First-principles data

With the study of doping limits (r2SCAN+rVV10, against HSE06's band edges), we obtain for Rb3Ta3W13S32 in P-6 an EF − EV at the p-type doping limit of 0.77 eV, an EC − EF at the n-type doping limit of 0.81 eV and a lower of the n-type and p-type doping limits of 0.77 eV.

Calculations on MnRhPdGa in I-4m2 with r2SCAN yield a bulk elastic modulus of 178 GPa.